formula & space group & system & functional & remark & nearest-neighbor Cl-Al distance (charge state +2) [Å] \\
\hline
ScAl7N8 & Cm & interstitial Cl, an ordered alloy & r2SCAN & the guest may have taken a host atom's site & 2.29 \\